At the r2SCAN+rVV10 level, the (10-14) surface of CsYS2 (R-3m) shows a VBM depth below vacuum of 4.5 eV.

According to r2SCAN+rVV10, the As2TeSe2(201) surface (#12) has a VBM depth below vacuum of 5.3 eV.

According to r2SCAN, the GaRhO3(0001) surface (#194) has a VBM depth below vacuum of 5.9 eV.

At the r2SCAN+rVV10 level, the AgMg2AlSe4(102) surface (#121) shows a VBM depth below vacuum of 5.8 eV.

According to r2SCAN, the Mg2ZnO3(010) surface (#63) has a VBM depth below vacuum of 4.5 eV.

At the r2SCAN level, the NaGaGeO4(100) surface (#33) shows a VBM depth below vacuum of 6.4 eV.

At the r2SCAN level, the Sc3AsS3(110) surface (#221) shows a VBM depth below vacuum of 4.8 eV.

At the r2SCAN level, the Sr5O2(AsO4)2(100) surface (#90) shows a VBM depth below vacuum of 4.1 eV.